Calculated properties

β-Si3N4(0001) with 6.0 NH2 and 6.0 NH per nm², reaction N-H* + Zr(NEtMe)4 → N-Zr(NEtMe)3* + HNEtMe (first ligand exchange), 1.50 nm² cell by ωB97M-V//r2SCAN+rVV10 (remark: not checked against measurements; includes a rearrangement after desorption) → desorption energy of the volatile product 0.01 eV
amorphous SiO₂ surface with an OH density of 4.1 nm⁻², etch step (*O)2Si(OH)2 + HF(g) → (*O)2SiF(OH) + H2O(g) (HF replacing OH, with a neighbouring group of the surface as the proton's relay), at a site where one Si atom starts bonded to O at 1.60, O at 1.63, O at 1.64, O at 1.64 Å, 1.45 nm² cell by ωB97M-V//r2SCAN+rVV10 with a CCSD(T) cluster correction (remark: not checked against measurements; a better way to the gas may need less; one patch of a glass that a learned potential made; one site of one small amorphous model; the surface is metastable, as it has a lower form) → energy to desorb the gaseous product 0.24 eV
Si(100)-(2×1):H with one H on each dimer atom, etch step (*Si)2(*SiH)SiF + HF(g) + HF(g) → (*Si)2SiF2 + *SiH2 + HF(g) (HF breaking the Si-Si dimer bond, with a second HF as the proton's relay), 1.18 nm² cell by RPBE//r2SCAN+rVV10 (remark: not checked against measurements; a better way to the gas may need less; other bonds change too; the product probably lies well above its usual form) → energy to desorb the gaseous product 0.09 eV
Mo(110) with 8.0 F per nm² on its terrace, etch step *MoF4 + *F → MoF5(g) (the Mo is an adatom, and takes F from the terrace), 1.12 nm² cell by rev-vdW-DF2//r2SCAN+rVV10 (remark: not checked against measurements; the open-shell product is less sure; the product is barely a minimum) → energy to desorb the gaseous product 3.22 eV
bare amorphous HfO2, etch step *OH + *OH → *O + H2O(g) (H2O forming from OH and a neighbouring OH; once the site has reacted with 2 HCl), 1.19 nm² cell by ωB97M-V//r2SCAN+rVV10 (remark: not checked against measurements; a better way to the gas may need less; one patch of a glass that a learned potential made) → energy to desorb the gaseous product 1.29 eV
Cl-covered Si(001)-2×1, reaction Si2H6(g) + Cl* → SiH3* + SiH3Cl(g) (exchange with a surface group; the two bonds swap partners) at a surface Ge atom next to Si, 2.36 nm² cell by r2SCAN+rVV10 (remark: not checked against measurements; includes a rearrangement after desorption) → desorption energy of the volatile product -0.12 eV
hydroxyl-terminated α-Al₂O₃(0001), 15.3 bridging OH per nm², reaction O-H* + Ir(acac)3 → O-Ir(acac)2* + Hacac (first ligand exchange), 1.37 nm² cell by ωB97M-V//r2SCAN+rVV10 (remark: not checked against measurements) → desorption energy of the volatile product 1.71 eV
fluorinated monoclinic ZrO2(-111), with 18.0 F per nm², ligand transfer F* + Hhfac → hfac* + HF, which hands hfac to a top Zr atom (originally bonded to 5 F and 3 O), 1.33 nm² cell by r2SCAN+rVV10 (remark: not checked against measurements; includes a rearrangement after desorption; the starting site has a lower form; the surface is metastable, as it has a lower form) → energy to desorb the gaseous product -0.48 eV
NiAl(110) with 1.1 F per nm² on its terrace, etch step *Ni + *F → NiF(g) (the Ni is an adatom, and takes F from the terrace), 0.92 nm² cell by r2SCAN+rVV10 (remark: not checked against measurements; the open-shell product is less sure) → energy to desorb the gaseous product 3.90 eV, desorption energy of the gaseous product from its lowest adsorbed form found 4.07 eV
hydroxylated tetragonal SrTiO3(001), SrO-ended, with 3.3 OH that bridge two Sr and 3.3 lattice OH per nm², etch step *Sr + *OH + HF(g) → *Sr-F + H2O(g) (HF turning OH into H2O, with its F going to Sr), 1.21 nm² cell by ωB97M-V//r2SCAN+rVV10 (remark: not checked against measurements; a better way to the gas may need less; the surface is metastable, as it has a lower form) → energy to desorb the gaseous product 1.30 eV
hydrogen-passivated (2×1) reconstruction of the germanium (001) surface, outside the reaction site, reaction GeH3* + H* → GeH2* + H2(g) (elimination from an adsorbed fragment; the group's H leaves with the other site's H) at neighbouring atoms of two dimers in one row (Ge-GeH3 and Ge-H), 2.56 nm² cell by rev-vdW-DF2//r2SCAN+rVV10 (remark: not checked against measurements; includes a rearrangement after desorption) → desorption energy of the volatile product -1.10 eV
pristine rutile TiO₂(110), etch step *OH + *OH → *O + H2O(g) (H2O forming from OH and a neighbouring OH; once the site has reacted with 2 HF), 1.15 nm² cell by rev-vdW-DF2//r2SCAN+rVV10 (remark: not checked against measurements; a better way to the gas may need less; sensitive to the slab's thickness) → energy to desorb the gaseous product 1.45 eV